{"formula": "Nb₂CrRuN₂", "sg": "#99", "xc": "PBEsol", "ΔHf [eV per atom]": -0.80}
{"formula": "Y₂Ag₂Te₃Se", "sg": "#164", "xc": "HSE06", "ΔHf [eV per atom]": -1.19}
{"formula": "LaRu₂Si₂N", "sg": "#139", "xc": "HSE06", "ΔHf [eV per atom]": -1.06}
{"formula": "alpha-MgAgSb", "xc": "LDA", "remark": "doubtful: it includes the strain energy of another functional's geometry", "ΔHf [eV per atom]": -0.24}
{"formula": "SrSn₂O₃", "sg": "#63", "xc": "vdW-DF2", "ΔHf [eV per atom]": -2.11}
{"formula": "TiRhCuSn", "sg": "F-43m", "xc": "PBEsol", "ΔHf [eV per atom]": -0.48}
{"formula": "Tl₃SeF", "sg": "#11", "xc": "PBEsol", "ΔHf [eV per atom]": -0.79}
{"formula": "AgSnSb", "sg": "#216", "xc": "LAK", "remark": "doubtful: it includes the strain energy of another functional's geometry", "ΔHf [eV per atom]": 0.23}
{"formula": "FrLuSe₂", "sg": "#166", "xc": "optB86b-vdW", "remark": "doubtful: it includes the strain energy of another functional's geometry", "ΔHf [eV per atom]": -1.69}
{"formula": "ordered MgS₀.₅Te₀.₅", "sg": "#160", "xc": "PBEsol", "ΔHf [eV per atom]": -1.06}
{"formula": "orthorhombic TlO4Cl", "sg": "Pnma", "observed": "formation enthalpy -138 kJ/mol (orthorhombic, 298 K)", "xc": "PBEsol", "ΔHf [eV per atom]": -0.36}
{"formula": "Co₇Cu₃", "sg": "#156", "xc": "LDA", "remark": "doubtful: it includes the strain energy of another functional's geometry", "ΔHf [eV per atom]": 0.05}
{"formula": "InGa₂V₃C₃Ge₃", "case": "2D form", "xc": "MACE-MPA-0 (machine-learned potential)", "ΔHf [eV per atom]": 0.31}
{"formula": "Ni₁₂AgSn₃", "sg": "#123", "xc": "PBEsol", "ΔHf [eV per atom]": -0.09}
{"formula": "VRu₄Ge₃", "sg": "#139", "xc": "HSE06", "remark": "doubtful: it includes the strain energy of another functional's geometry", "ΔHf [eV per atom]": -0.52}
{"formula": "ZnBi₂O₄", "sg": "#12", "xc": "r2SCAN", "ΔHf [eV per atom]": -1.32}
{"formula": "V₄MnMo₃", "sg": "#229", "xc": "RPA@r2SCAN", "ΔHf [eV per atom]": -0.11}
{"formula": "TiSn₂TaSe₃S₅", "sg": "#6", "xc": "r2SCAN+D3(BJ)", "ΔHf [eV per atom]": -0.86}
{"formula": "ZrPbO₄", "sg": "#88", "xc": "MACE-MPA-0 (machine-learned potential)", "ΔHf [eV per atom]": -2.20}
{"formula": "BaPbTa15O32", "sg": "R3", "xc": "HSE06", "ΔHf [eV per atom]": -2.75}
{"formula": "LaCuCoP₂", "sg": "#119", "xc": "LDA", "remark": "doubtful: it includes the strain energy of another functional's geometry", "ΔHf [eV per atom]": -0.91}
{"formula": "Y₄ScCu₅", "sg": "#123", "xc": "LDA", "remark": "doubtful: it includes the strain energy of another functional's geometry", "ΔHf [eV per atom]": -0.23}
{"formula": "Mn₂Fe₂PdNi₃", "sg": "#123", "xc": "r2SCAN", "ΔHf [eV per atom]": -0.17}
{"formula": "LaNiGe₂", "sg": "#62", "xc": "vdW-DF2", "remark": "doubtful: it includes the strain energy of another functional's geometry", "ΔHf [eV per atom]": -0.54}